wurtzite aluminum nitride (No. 186), substitutional Mn on the Al site (MnAl), charge +2, spin 1, about C3v symmetry, nucleus: Al with 4 N at 1.86 to 1.98 Å, 3.15 Å from the atom with the most spin, mean of 6 alike
functional: r²SCAN on HSE06 geometries
remark: the isotropic part lacks core polarization
a$_{iso}$(²⁷Al): 7.42 MHz
axial part b of the aluminum-27 hyperfine interaction (A∥ = A$_{iso}$ + 2b): 1.03 MHz